Calculated properties

* tetragonal TbAgTe2(100) slab in No. 113, 3.5 Å thin film: HSE06 (remark: not the ground state) calculated electronic band gap 1.48 eV
* hexagonal Ni3In in No. 194, Pb_In center, 1 of 6 replaced: rVV10 N(E) within ~0.4 eV of E_F 1.177 states/eV per atom, spin polarization around the Fermi energy -11.67 %, largest local magnetic moment (spin contribution) 0.125 Bohr magnetons
* tetragonal Rb2CdSnTe4 in No. 121: PBEsol (remark: without LO-TO splitting) top zone-centre optical mode 187 cm^-1
* monoclinic NaFeS2O8 in No. 12: HISS (remark: not the ground state) calculated largest eigenvalue gap in the neighborhood of the Fermi level 4.365 eV, calculated HOMO-LUMO gap 4.365 eV, largest local magnetic moment (spin contribution) 4.286 Bohr magnetons
* monoclinic Ga5Al2As6Sb in No. 8, neutral Ga_Al center (next to 4 As), supercell size: 42 atoms: mBEEF calculated largest eigenvalue gap in the neighborhood of the Fermi level 0.209 eV, calculated HOMO-LUMO gap 0.209 eV
* triclinic Ti2TaAl9 in No. 2, Zn_Al center (site 3 of 4), 1 of 18 replaced: PET-MAD-S 1.6 (machine-learned potential) substitutional energy 0.44 eV
* tetragonal SrMgZnGa2(100) slab in No. 119, 4.4 Å thin film: vdW-DF3-opt1 calculated electronic band gap 0.00 eV
* Hf4C2AsSe in P-6m2, (11-20) surface, 5.1 Å film: rev-vdW-DF2 work function φ 3.96 eV